Calculated properties

Co2Ni3Si10 (space group I4/mmm), (001)-plane biaxial strain: -0.75% | DFT-PBEsol | volume 12.6 Å³/atom
FeIrP (space group Amm2), -3% biaxial strain in the (001) plane | DFT-PBE | computed band gap 0.00 eV
InAlO3 (space group R32) | MACE-MPA-0+D3(BJ) (machine-learned potential) | elastic constant C44 84.19 GPa | Poisson's ratio (Hill average) 0.300 | longitudinal speed of sound in a polycrystal 7.282 km/s | transverse speed of sound in a polycrystal 3.892 km/s | elastic Debye temperature 588.3 K
SnHfO4 (space group P-421m) | DFT-PBEsol | elastic constant C33 407.4 GPa | elastic constant C44 96.28 GPa | Poisson's ratio (Hill average) 0.302